Calculated properties

Within r2SCAN+rVV10, an Al atom (in CH4AlO; bonded to O and C, and to 2 O of the surface) of the adsorbed product of the step O-AlMe2* + H2O → O-AlMe(OH)* + CH4 (earlier: AlMe3 monomer binds at O-H and loses Me as CH4) on a-HfO2 (6.7 OH/nm²) (coverage 0.84 per nm²) (remark: one small patch, and a learned potential made the glass; the product may have lower forms) is found to have a bond length Al-O of 1.84 Å, a bond length Al-C of 1.94 Å, a shortest bond length Al-O (to the surface) of 1.79 Å, a longest bond length Al-O (to the surface) of 1.82 Å and a height above the adsorbate-free surface's top heavy atom of -0.7 Å. Within r2SCAN+rVV10, a surface Al atom (bonded to 3 O, and to N of the adsorbate; 0.3 Å above the adsorbate-free surface's top heavy atom) beside intact adsorbed MeNH2 on bare α-Al2O3(0001) (coverage 0.73 per nm²) is found to have a bond length Al-O of 1.72 Å and a bond length Al-N (to the adsorbate) of 1.96 Å.